Computed values

We ran r²SCAN0 on Y3Ga2InN6 in C2/m and found that its computed lowest direct bandgap is 2.465 eV.
When Mg2CdZnSe4 in P-42m is calculated with PBEsol+U, the Debye temperature derived from elastic moduli is 225.7 K.
When HfSH2 in I4mm (on the lattice of HfSeH2) is calculated with HSE06, the computed lowest direct bandgap is 1.651 eV.
We ran HSE06 on Pt7Ni2 in P-31m (P = 5 GPa) and found that its electronic density of states near the Fermi level (within about 0.2 eV) is 0.500 states/eV per atom and its maximum local spin moment is 1.476 μB.
When NbNO in C2/m is calculated with BLYP, the ΔHf is -1.96 eV atom⁻¹.
When In2B2P3As in P-4m2 is calculated with PBEsol, the ΔHf is 0.08 eV atom⁻¹.
When W2RuNi in Pmm2 is calculated with AM05 (remark: doubtful: the average over energy may be far from the value at the Fermi level itself, and can even change the other way), the electronic density of states near the Fermi level (within about 0.2 eV) is 0.890 states/eV per atom.
When Heusler YPd2Sn (P = 5 GPa) is calculated with AM05 (remark: without LO-TO splitting), the highest-frequency Γ mode without LO–TO splitting is 188 1/cm.
We ran LDA on Li2Ga in Cmcm (+2% [010] uniaxial strain) and found that its electronic density of states near the Fermi level (within about 0.2 eV) is 0.235 states/eV per atom, its strain-induced change in total energy is 0.828 meV/atom and its uniaxial stress (+ tensile, − compressive) is 0.880 GPa.
We ran HSE06 on PtCu2Ga in P4/mmm and found that its bulk modulus is 163 GPa.
We ran N12 on AgAlSiS4 in I-4 ((001) biaxial strain, ε = -0.5%) and found that its strain-induced change in total energy is 0.220 meV/atom and its avg. in-plane stress (+ = tension) is -0.196 GPa.
When TiAu3In2 in P4/mmm is calculated with AM05, the computed bandgap energy is 0.00 eV.